With HSE06, we obtain for Ni on the Co site (Ni_Co) in BaCoGa6 [P4/mmm] (1 out of 4) a substitution energy E_sub of -1.33 eV.
Calculations on Si substituting for O (6-fold site) in hexagonal La2O3 [P-3m1] (1 in 18) with MACE-MPA-0 (machine-learned potential) yield a substitution energy E_sub of 7.59 eV.
With r2SCAN, we obtain for Cr on the Ta site (Cr_Ta) in 1T-TaS2 (1 out of 9) (remark: doubtful: it includes the strain energy of another functional's geometry) a substitution energy E_sub of 0.61 eV.
Calculations on Si on the Sb site (Si_Sb) in SnSbTe3 [P2_1/m] (1 out of 8) with PET-OMAD-S (machine-learned potential) (remark: doubtful: it includes the strain energy of another functional's geometry) yield a substitution energy E_sub of 0.50 eV.
With PBEsol, we obtain for Sn on the In site (Sn_In) (site 2 of 2) in Au15AgIn4 [P4/mmm] (1 out of 8) a substitution energy E_sub of 0.37 eV.
With PET-OMat-S (machine-learned potential), we obtain for Ta on the Ru site (Ta_Ru) in RuAl2 [I4/mmm] (1 out of 9) a substitution energy E_sub of 2.66 eV.
With AM05, we obtain for Ta on the Ti site (Ta_Ti) in TiMo3 [Fm-3m] (1 out of 8) (remark: doubtful: it includes the strain energy of another functional's geometry) a substitution energy E_sub of -0.01 eV.
Calculations on Mg on the Na site (Mg_Na) in NaC [Immm] (1 out of 16) with HSE06 (remark: doubtful: it includes the strain energy of another functional's geometry) yield a substitution energy E_sub of 1.37 eV.
Calculations on Bi on the Te site (Bi_Te) (site 2 of 2) in ordered WSSe0.5Te0.5 [P3m1] (1 out of 6) with vdW-DF3-opt2 yield a substitution energy E_sub of 1.08 eV.
With PBEsol, we obtain for P substituting for Se (site 2 of 6) in MgCd2Se3 [Cm] (1 in 12) (remark: doubtful: it relaxed to a cell whose proportions differ from the given one's by over 8%) a substitution energy E_sub of 2.21 eV.
Calculations on In on the Ga site (In_Ga) in MgHfRhGa [F-43m] (1 out of 8) with PET-MAD-S 1.6 (machine-learned potential) yield a substitution energy E_sub of 0.65 eV.
With PBEsol, we obtain for Ga on the Al site (Ga_Al) (10-fold site) in ScV4Al8 [I4/mmm] (1 out of 16) (remark: doubtful: it relaxed to a cell whose proportions differ from the given one's by over 8%) a substitution energy E_sub of -0.12 eV.
Calculations on Hg on the Na site (Hg_Na) in NaHF2 [Pnnm] (1 out of 8) with HSE06 (remark: doubtful: it includes the strain energy of another functional's geometry) yield a substitution energy E_sub of 4.76 eV.
With PBEsol, we obtain for Ge substituting for Ga in Ir2ZnGa [Fm-3m] (1 in 8) a substitution energy E_sub of 0.17 eV.
With PBEsol, we obtain for Lu on the Sc site (Lu_Sc) in Mg3Sc3Rh2 [P-62m] (1 out of 9) a substitution energy E_sub of 0.13 eV.
With HSE06, we obtain for Pd on the Cu site (Pd_Cu) (site 3 of 4) in MgY3Cu8 [Cm] (1 out of 24) a substitution energy E_sub of -1.37 eV.
With r2SCAN, we obtain for Cu substituting for Mo in MoIr3 [P63/mmc] (1 in 6) a substitution energy E_sub of 1.54 eV.
Calculations on Cd on the In site (Cd_In) (site 2 of 3) in ZnIn3AsSe4 [P1] (1 out of 12) with PBEsol yield a substitution energy E_sub of 1.00 eV.
With LDA, we obtain for Au substituting for Cd (site 1 of 5) in Cd5ZnSe6 [P1] (1 in 10) (remark: doubtful: it includes the strain energy of another functional's geometry) a substitution energy E_sub of 1.92 eV.
Calculations on Zn on the Mg site (Zn_Mg) (next to 3 Mg, 1 Pd and 3 Rh) in Mg6Rh2Pd [P-3m1] (1 out of 24) with PBEsol yield a substitution energy E_sub of -0.17 eV.
With LDA, we obtain for Cl on the O site (Cl_O) (site 5 of 8) in ordered HfSn0.5Ge0.5O4 [Pm] (1 out of 16) (remark: doubtful: it includes the strain energy of another functional's geometry) a substitution energy E_sub of 4.26 eV.
With LDA, we obtain for Se on the Te site (Se_Te) in SnTe2 [C2/m] (1 out of 16) (remark: doubtful) a substitution energy E_sub of -0.14 eV.
With r2SCAN, we obtain for Sb on the Ge site (Sb_Ge) in Cu7Ge [Fm-3m] (1 out of 4) (remark: doubtful) a substitution energy E_sub of 0.57 eV.
Calculations on In substituting for Ru in B2 RuAl [Pm-3m] (1 in 16) with r2SCAN+rVV10 (remark: doubtful: it includes the strain energy of another functional's geometry) yield a substitution energy E_sub of 0.94 eV.
With r2SCAN, we obtain for In on the Sn site (In_Sn) in Mg4Au2Sn [R-3m] (1 out of 4) a substitution energy E_sub of -0.07 eV.
Calculations on Mg on the Zn site (Mg_Zn) in Sr2ZnIn2 [C2/m] (1 out of 6) with PBEsol yield a substitution energy E_sub of 0.19 eV.
Calculations on Ag on the Ni site (Ag_Ni) in VNiP [P-62m] (1 out of 9) with LDA (remark: doubtful: it includes the strain energy of another functional's geometry) yield a substitution energy E_sub of 3.03 eV.
With r2SCAN, we obtain for Ge on the Si site (Ge_Si) (site 3 of 3) in Fe4TiSi3 [P4/mmm] (1 out of 12) a substitution energy E_sub of 1.34 eV.
With PET-OMAD-S (machine-learned potential), we obtain for I substituting for Te in Pd5Ag2Te [I4mm] (1 in 4) a substitution energy E_sub of 1.22 eV.
Calculations on As on the N site (As_N) (site 5 of 6) in BaN6 [P2_1/m] (1 out of 48) with HSE06 (remark: doubtful: two programs disagree under PBEsol) yield a substitution energy E_sub of 3.28 eV.
With mBEEF, we obtain for Au on the Co site (Au_Co) in CaCoSi [P4/nmm] (1 out of 8) (remark: doubtful: it includes the strain energy of another functional's geometry) a substitution energy E_sub of 0.35 eV.
With BEEF-vdW, we obtain for Ge on the Ga site (Ge_Ga) in In2GaAl3As6 [P1] (1 out of 4) (remark: doubtful: it includes the strain energy of another functional's geometry) a substitution energy E_sub of 1.16 eV.